According to PBEsol on HSE06 geometries, a cobalt dopant on an aluminum site (CoAl) in α-alumina (Q = -2, S = 1, ~C3) has a net spin on all the Al atoms of 0.00 electrons, a net spin on all the Co atoms of 1.83 electrons and a net spin on all the O atoms of 0.18 electrons.